Computed values

EuPdIn (P-62m) by DFT (r2SCAN) → DOS at the Fermi level 0.75 per eV per atom
Cs₂TeO₃ (P321) by r²SCAN+rVV10 shifted to the HSE06 gap → ordinary refractive index at 589 nm 1.81, refractive index along the c axis at 589 nm 1.73
Ti₈C₃N₄ (C2/m) by DFT (r2SCAN) → minimum titanium–nitrogen bond distance d_min 2.07 Å, minimum titanium–carbon bond distance d_min 2.12 Å
Rb₃Y₃SnS₈ (R-3m) by r²SCAN+rVV10 → average volume per atom 28 Å³/atom